Q: What does DFT-PBE give for Cu3Zn2 (space group R-3m) (constrained to the Ag3Zn2 lattice) (remark: doubtful)?
A: The DOS within ~0.2 eV of E_F is 0.346 states/eV per atom.

Q: What does DFT-PBEsol give for ordered MoGe0.5Si1.5 (space group Amm2) ([100] axis strained uniaxially by -0.8%)?
A: The DOS within ~0.2 eV of E_F is 0.101 states/eV per atom, the ΔE vs. the undeformed cell is 1.226 meV per atom and the uniaxial tensile stress (negative in compression) is -3.499 GPa.

Q: What does AM05 give for AgO4Sr2Tl (space group P4/mmm)?
A: The DOS within ~0.2 eV of E_F is 0.039 states/eV per atom.

Q: What does DFT-PBE give for FeH2Zr (space group Cmmm)?
A: The DOS within ~0.2 eV of E_F is 0.606 states/eV per atom, the spin polarization near E_F is -13.72 % and the largest single-site spin moment (m_max) is 0.505 μ_B.

Task: estimate the rSCAN result for L12 Co3Ti (space group Pm-3m) (remark: doubtful).
Answer: DOS within ~0.2 eV of E_F 0.800 states/eV per atom, ⟨v_F⟩ 2.922 10⁵ m/s, spin polarization near E_F -91.39 % and largest single-site spin moment (m_max) 1.273 μ_B

Task: estimate the revTPSS result for Fe2NiPt (space group Pmmm).
Answer: DOS within ~0.2 eV of E_F 0.637 states/eV per atom, ⟨v_F⟩ 4.226 10⁵ m/s, spin polarization near E_F -50.57 % and largest single-site spin moment (m_max) 2.831 μ_B

Task: estimate the DFT-PBE result for Co3Fe2Ni3 (space group Pmmm) ((001) biaxial strain, ε = +3%).
Answer: DOS within ~0.2 eV of E_F 0.837 states/eV per atom, spin polarization near E_F -62.42 %, largest single-site spin moment (m_max) 2.772 μ_B, ΔE vs. the undeformed cell 14.56 meV per atom and half-trace of the in-plane stress tensor (compression negative) 6.482 GPa

Task: estimate the SCAN result for FeLaO3 (space group R-3c) (P = 8 GPa).
Answer: DOS within ~0.2 eV of E_F 0.356 states/eV per atom, spin polarization near E_F -45.87 % and largest single-site spin moment (m_max) 3.271 μ_B
In experiments on FeLaO3 (Pnma) at ambient pressure, the ordered moment is 4.6 μB (for Fe).

Task: estimate the TPSS result for Ga4PbSi (space group R3m) ([0001] axis strained uniaxially by +1%).
Answer: DOS within ~0.2 eV of E_F 0.421 states/eV per atom

Q: What does DFT-PBEsol give for GeSi3C3Sn (space group R3m) (+0.5% uniaxial strain along [1-100])?
A: The DOS within ~0.2 eV of E_F is 0.139 states/eV per atom, the ΔE vs. the undeformed cell is 0.252 meV per atom and the uniaxial tensile stress (negative in compression) is 1.215 GPa.

Q: What does PBE+SOC give for Al2CuRu3 (space group P-3m1)?
A: The DOS within ~0.2 eV of E_F is 1.121 states/eV per atom.

Q: What does DFT-r2SCAN give for CO5P2 (space group Imm2)?
A: The DOS within ~0.2 eV of E_F is 0.175 states/eV per atom.

Task: estimate the DFT (LDA) result for FeNiPd (space group Imm2) (-3% strain along [010], no Poisson relaxation).
Answer: DOS within ~0.2 eV of E_F 0.720 states/eV per atom, ⟨v_F⟩ 3.692 10⁵ m/s, spin polarization near E_F -51.45 % and largest single-site spin moment (m_max) 2.819 μ_B

Q: What does DFT-PBEsol give for LaPd2Sb2 (space group P4/nmm) (+1.12% shear strain between [110] and [001]) (remark: doubtful: the cells may differ in a second way, such as a distortion that only some of them made, so their differences needn't come from the stated change)?
A: The DOS within ~0.2 eV of E_F is 0.375 states/eV per atom.

Task: estimate the AM05 result for Pd3Sb2Sn2 (space group Cm).
Answer: DOS within ~0.2 eV of E_F 0.359 states/eV per atom

Q: What does DFT (LDA) give for IrMoSi (space group F-43m) (constrained to the MoCoSi lattice)?
A: The DOS within ~0.2 eV of E_F is 0.578 states/eV per atom.